When a (0001)-oriented surface of 4H-germanium (H-passivated thin film, t = 6.7 Å) is calculated with DFT-PBEsol, the surface formation energy with respect to the bulk and H2 molecules is 0.288 J/m².
When monoclinic Sn6Ge8Si3C3 in Pm is calculated with DFT (LDA), the energy of mixing ΔE_mix (reference states: Sn3Ge4Si3 and Sn3Ge4C3, both in space group R3m) is 43.25 meV/atom.
When a (100)-oriented surface of tetragonal Na3Sn in I4/mmm (7.2 Å thick film) is calculated with DFT-PBEsol, the surface formation energy is 0.35 J/m².
When a 2D form of monoclinic ordered W0.8Mo0.2S2 in Cm (1 monolayer) is calculated with vdW-DF2, the VBM depth below vacuum is 6.12 eV.
We ran DFT-PBE on selenium replacing boron (SeB) in CrB-type niobium monoboride in Cmcm (1 of 14 replaced) and found that its density of states within about 0.4 eV of the Fermi energy is 0.314 states/eV per atom.
When a (110)-oriented surface of zinc-blende copper monoiodide (14.7 Å thick film) is calculated with HSE03, the computed electronic band gap is 2.65 eV. In experiments on bulk CuI (zincblende, F-43m), the band gap is 3.1 eV.
When trigonal lead magnoniobate (Pb3MgNb2O9) in P-3m1 is calculated with MACE-MPA-0 (machine-learned potential), the enthalpy of formation is -2.18 eV atom⁻¹.
When a neutral copper vacancy (VCu) in tetragonal copper (Cu) in I4/mmm (-0.8% biaxial strain in the (001) plane, 27-atom supercell) is calculated with DFT-PBEsol (remark: doubtful), the density of states within about 0.4 eV of the Fermi energy is 0.307 states/eV per atom.
We ran DFT-PBE on a (110)-oriented surface of white tin (elemental tin) (10.5 Å thick film) and found that its average nearest-neighbor distance ⟨dNN⟩ is 3.001 angstrom, its slab thickness between the outermost nuclei is 8.175 angstrom and its shortest nearest-neighbor distance is 2.979 angstrom.
When cobalt replacing lithium (CoLi) (site 1 of 3) in monoclinic Li4H3O3Br in P21/m (with 12.5% cobalt) is calculated with AM05, the net spin magnetic moment per cell is 2 Bohr magnetons and the largest local magnetic moment (spin contribution) is 1.744 Bohr magnetons.
When neutral hydrogen in an interstitial position (H(i)) in L12 VPt3 (32-site supercell) is calculated with DFT-r2SCAN, the density of states within about 0.4 eV of the Fermi energy is 0.835 states/eV per atom, the electron spin polarization in an energy window around EF is 59.57 %, the net spin magnetic moment per cell is 11.53 Bohr magnetons and the largest local magnetic moment (spin contribution) is 1.777 Bohr magnetons.
When orthorhombic TaNb2CN2 in Imm2 is calculated with DFT-r2SCAN, the density of states within about 0.2 eV of the Fermi energy is 0.345 states/eV per atom.
We ran DFT-PBEsol on a (110)-oriented surface of tetragonal Co3Ni in P4/mmm (5.2 Å thick film) and found that its average nearest-neighbor distance ⟨dNN⟩ is 2.408 angstrom, its slab thickness between the outermost nuclei is 3.390 angstrom and its shortest nearest-neighbor distance is 2.405 angstrom.
We ran PET-OMat-S (machine-learned potential) on a (100)-oriented surface of tetragonal GaAl2SbAs2 in I-4m2 (4.2 Å thick film) and found that its surface formation energy is 0.48 J/m².
We ran DFT (LDA) on the (001) surface of Al2Cu in P2/m (13.1 Å film) and found that its WF is 4.40 eV.
When a (11-20)-oriented surface of trigonal magnesium silicon nitride (MgSiN2) in P3m1 (4.7 Å thick film) is calculated with DFT-r2SCAN (remark: doubtful: it includes the strain energy of another functional's geometry), the surface formation energy is 1.43 J/m².
We ran PBE+D3(BJ) on a sheet of FeS in P4/nmm (3 layers) (remark: doubtful) and found that its cleaving energy is 0.54 J/m².
When cubic RhAl3 in Pm-3m is calculated with rSCAN (remark: doubtful), the average Fermi velocity is 6.058 10⁵ m/s.
When tetragonal TiNbO4 in P-421m is calculated with DFT-PBE (remark: doubtful: the run may have ended in a false, metastable or unconverged electronic or spin state), the density of states within about 0.4 eV of the Fermi energy is 0.509 states/eV per atom, the electron spin polarization in an energy window around EF is 31.30 % and the largest local magnetic moment (spin contribution) is 0.254 Bohr magnetons.
We ran DFT-r2SCAN on the neutral zirconium vacancy (VZr) in rhombohedral HfZrCN in R3m (28-atom supercell, referenced to the pure elements) and found that its energy of formation is 5.07 eV.
We ran DFT-PBE on manganese replacing iron (MnFe) (site 2 of 3) in tetragonal Fe5PtNi4 in P4/mmm (with 20% manganese) and found that its density of states within about 0.4 eV of the Fermi energy is 0.878 states/eV per atom, its electron spin polarization in an energy window around EF is -30.78 %, its net spin magnetic moment per cell is 16.73 Bohr magnetons and its largest local magnetic moment (spin contribution) is 3.139 Bohr magnetons.
When the neutral platinum vacancy (VPt) (site 1 of 4) in monoclinic ordered PtGe0.25Si0.75 in Pm (32-atom supercell, referenced to the pure elements) is calculated with r2SCAN+D3(BJ) (remark: doubtful: it includes the strain energy of another functional's geometry), the energy of formation is 2.07 eV.
We ran DFT-PBEsol on a (100)-oriented surface of monoclinic HfTi2 in C2/m (4.8 Å thick film) and found that its WF is 4.21 eV.
We ran PBE+D3(BJ) on trigonal ordered In0.5Ga0.5S in P3m1 and found that its electron effective mass is 0.16 m0.